Computed values

crystal  space group  case  functional  remark  result
polar orthorhombic (Pca21) HfO2 with Mg on 6.25% of the cation sites and compensating vacancies on 3.12% of the O sites  -  (111) film at +2% biaxial strain, one quasi-random Hf30Mg2O62 cell, uniform polarization reversal with the polar and spacer layers swapping roles  PBEsol  not checked against measurements  end-point energy difference of the switching path (final minus initial) at fixed dopant arrangement 26.7 meV per formula unit; ferroelectric polarization P_s along c, half of the total reversal 2P_s 42.4 μC cm⁻²
beta-silicon nitride  P6₃/m  Mg-Si pair (Mg_Si–Si_N), 3-fold Si-coordinated N site, mean distance 1.73 Å, total magnetic moment 1 μB for q = 0 and 0 μB for q = -1, metastable configuration for q = 0  r2SCAN  it has rearranged away from the named sites; this method missed its lab check  (-1/0) defect level above the top of the valence band 3.00 eV; (-1/0) defect level below the bottom of the conduction band 1.99 eV